| compound | symmetry | system | functional | remark | result |
|---|---|---|---|---|---|
| HgP₂ | P6₃/mmc, no. 194 | (112̄0) facet, 6.6 Å film | PBEsol | - | γ_surf 0.61 J/m² |
| Li₂SO₄ | Cmcm, no. 63 | - | HISS | - | calculated maximum gap around the Fermi energy 9.438 eV; calculated gap between the highest occupied and lowest unoccupied levels 9.438 eV |
| Sr2Bi2O7 | Imma | Y substituting for Sr (site 1 of 2), 1 in 8 | BLYP | doubtful: it includes the strain energy of another functional's geometry | substitutional energy -3.09 eV |
| HfAg₂Cl₆ | P3̄1m, no. 162 | freestanding sheet, 4 layers | rVV10 | - | ionization potential 6.96 eV |
| YSi₂ | P6/mmm, no. 191 | (101̄1) facet, 13.1 Å film | PBEsol | - | D(E) averaged from about 0.2 eV below to about 0.2 eV above E_F 0.513 states/eV per atom |
| HgCd₄S₃Te₂ | Cm, no. 8 | - | r2SCAN | - | formation enthalpy -0.61 eV/atom |
| TiTa₂HfSe₈ | - | I_{Se} defect (site 1 of 8) in a sheet, 1 in 32 | HSE06 | - | D(E) averaged from about 0.4 eV below to about 0.4 eV above E_F 0.202 states/eV per atom |
| AgMg₂BaSi | I4mm, no. 107 | (100) facet, 4.5 Å film | vdW-DF2 | doubtful: it includes the strain energy of another functional's geometry | γ_surf 0.64 J/m² |